Crystal; Space group; System; Theory; Result
Al₂Ga; P-3m1; -; SCAN; cell volume per atom 16.4 Å³/atom
Mn₂SeTe; R3m; antiferromagnetic order between adjacent (0001) planes; LDA; net spin moment 0.00 μ_B/atom
Hg2SSe; P-4m2; -; PET-OMAD-S (machine-learned potential); bulk modulus B 53 GPa
AlB₂InSb₄; Cm; (001) biaxial strain, ε = -2%; PET-OMAD-S (machine-learned potential); "ΔE vs. the undeformed cell 7.067 meV/atom; average in-plane normal stress (+ tensile, − compressive) -2.370 GPa"